r2SCAN+rVV10 gives TaRuCo2 (P4/mmm) a DOS within ~0.2 eV of EF of 0.880 states/eV per atom and a ⟨vF⟩ of 3.501 10⁵ m/s.
revPBE+SOC predicts that PtAl2 (Fm-3m) (on the lattice of PtIn2) has a DOS within ~0.2 eV of EF of 0.468 states/eV per atom and a ⟨vF⟩ of 8.713 10⁵ m/s.
DFT (PBE) predicts that Al2Cu (P4/mmm) has a DOS within ~0.2 eV of EF of 0.307 states/eV per atom.
AM05 gives LaLi2In (Fm-3m) a DOS within ~0.2 eV of EF of 0.278 states/eV per atom and a ⟨vF⟩ of 3.700 10⁵ m/s.